Computed values

When Ag2GaAlO4 (#51) is calculated with DFT (PBEsol) (remark: doubtful), the static relative permittivity is 11.

We ran DFT (LDA) on Y3Fe2Cd (#123) and found that its calculated VBM–CBM gap is 0.0 eV.

We ran DFT (r2SCAN) on rhombohedral Ca3SiO5 (R3m) (+1% uniaxial strain along [0001]) and found that its cell length a is 7.104 angstrom, its cell length c is 25.39 angstrom, its volumetric mass density is 3.074 g/cc, its avg. NN distance rNN is 1.954 angstrom, its shortest center-to-vertex distance in the Si coordination polyhedron is 1.622 angstrom and its longest Si bond length in the first coordination shell is 1.660 angstrom. Measurements on unstrained Ca3SiO5 (R3m) find a = 7, c = 25 Å (pseudo-rhombohedral, hexagonal cell). Measurements on unstrained Ca3SiO5 (hatrurite, R3m) find a density of 3.139 g/cm³ (298 K).

When YNiAl2 (#63) is calculated with HISS, the calculated VBM–CBM gap is 0.0 eV.

We ran DFT (PBEsol) on ordered Cs0.5Rb0.5Br (#187) (3 + 3 superlattice) and found that its atomic volume is 43 Å3/atom.

We ran DFT (LDA) on CaZr2Ag2 (#139) (on the lattice of CaZr2Pt2) and found that its electronic DOS in a window of about ±0.2 eV centered on the Fermi energy is 1.310 states/eV per atom.

We ran HSEsol+SOC on SrCaCdTeO6 (#8) (on the lattice of SrCaMgTeO6) and found that its calculated VBM–CBM gap is 4.3 eV.

We ran MACE-MPA-0+D3(BJ) (machine-learned potential) on CaSiGeO5 (#15) and found that its atomic volume is 11 Å3/atom.